* Si(100)-(2×1):Cl with Cl–Si–Si–Cl dimers, Xe atom (no bond to the surface) of reacted XeF2 (split into Xe (with no bond to the surface) and 2 × F (on Si)), coverage 0.85 per nm²: r2SCAN ΔSCF on r2SCAN+rVV10 geometries (remark: its lab check passed, but had no case like this; other products may be lower) core-level Xe 3d5/2 binding energy (from the vacuum level of the adsorbate-free surface, calibrated to one measured line) 675.49 eV